DFT results

WMoS2Se2 (Cm), sheet, 1 layer by GGA-PBEsol → ionization potential 5.52 eV
Bi2O2S (I4/mmm), (101) surface, 7.4 Å film by GGA-PBE → surface energy 0.27 J/m²
ordered MnSe$_{0.5}$Te$_{0.5}$ (P4mm), 2D sheet, 1-layer-thick film by rev-vdW-DF2 → density of states within about 0.2 eV of the Fermi level 0.602 states/eV per atom, spin polarisation near the Fermi level 45.50 %, largest spin moment on one atom 1.529 μB
WZ gallium arsenide(10-10) surface, film 10.3 angstroms in thickness by HSE06@PBE → ionization potential 5.22 eV [lab value: GaAs (phase not stated): ionisation energy 5.47 eV (photothreshold)]
ordered Ge$_{0.5}$Si$_{2.5}$N$_{4}$ (I-4), neutral V$_{\mathrm{N}}$ defect (next to 1 Ge and 2 Si), supercell of 28 atoms by HSE06@PBE → calculated widest gap near the Fermi level 1.726 eV, calculated gap between filled and empty levels 1.021 eV, net spin moment of the cell 0.999 μB, largest spin moment on one atom 0.164 μB
ordered W$_{0.25}$Mo$_{0.75}$S$_{2}$ (Pmm2), I$_{\mathrm{S}}$ defect (site 4 of 4), substitution level 1/16 by rev-vdW-DF2 → lattice constant a 3.184 Å, lattice constant b 12.64 Å, lattice constant c 5.514 Å, mean distance from the doped site to its 3 nearest neighbours 2.804 Å, change in volume per atom 3.436 %
GeCrTe$_{3}$, 2D sheet by GGA-PBE → largest spin moment on one atom 2.963 μB
CdHgTe2 (P3m1), (11-20) surface, 9.2 Å film by GGA-PBE → electron affinity 3.89 eV